According to CCSD(T)//ωB97X-D3(BJ), the reaction BF(NH2)(g) → BF(g) + NH2(g) (remark: not checked against measurements) has a bond strength (BDE, 0 K) of 3.21 eV.

At the rev-vdW-DF2//r²SCAN+rVV10 level, aniline adsorbed on pristine Cu(100) (surface cell area 1.01 nm²) (remark: this method missed its lab check on desorption) shows a ΔE_ads for the molecularly adsorbed state (negative = stable) of -0.93 eV.

At the DFT-r2SCAN level, B-substituted wurtzite GaN (8.33% cation-site substitution) ((0001) film, εxx = εyy = +1%, single SQS cell (Ga44B4N48)) (remark: the same calculation in r2SCAN+rVV10 missed its lab check) shows an ordinary component of the high-frequency dielectric tensor, E ⊥ c of 5.45 and an out-of-plane optical dielectric constant (parallel to c) of 5.54.

At the B2GP-PLYP-D3(BJ)//ωB97X-D3(BJ) level, the gas-phase dissociative electron attachment e⁻ + SnBrI → SnBr + I⁻ (remark: not checked against measurements) shows a thermochemical threshold Eth(0 K) of -0.17 eV.